{"compound": "AsSSe2Tl3", "space_group": "Cm", "method": "DFT (r2SCAN)", "volume [Å³ per atom]": 29.4}
{"compound": "PtZn", "space_group": "C2/m", "method": "DFT (LDA)", "density of states within about 0.4 eV of the Fermi level [states/eV per atom]": 0.224, "Drude plasma energy (mean over directions) [eV]": 7.360, "resistivity times mean free path, ρλ (mean over directions) [10⁻¹⁶ Ω m²]": 10.83}
{"compound": "PbSSe2Sn2", "space_group": "P-3m1", "system": "(10-10) facet, 14.5 Å thick", "method": "hybrid DFT (HSE06)", "calculated band gap [eV]": 0.55}
{"compound": "TiTaRu2", "space_group": "P4/mmm", "method": "DFT (r2SCAN)", "volume [Å³ per atom]": 15.1}